Calculated properties

C$_{4}$H$_{12}$Cl$_{4}$Se$_{2}$Te (space group P2$_{1}$/c) was studied in r2SCAN+rVV10, where its mean atoms-in-molecules (AIM) basin volume for C equals 11.3 Å3, its mean atoms-in-molecules (AIM) basin volume for H equals 6.2 Å3, its mean atoms-in-molecules (AIM) basin volume for Te equals 19.1 Å3, its mean atoms-in-molecules (AIM) basin volume for Se equals 25.6 Å3 and its mean atoms-in-molecules (AIM) basin volume for Cl equals 32.9 Å3. Pt$_{3}$CuZn$_{6}$ (space group P2$_{1}$/m) was studied in DFT (r2SCAN), where its Cu-site V$_{zz}$ equals -2.40 ×10²¹ V/m², its EFG asymmetry parameter η at the Cu site equals 0.18, its magnitude of the Cu quadrupole coupling constant equals 12.8 MHz and its highest Cu NQR frequency equals 6.42 MHz.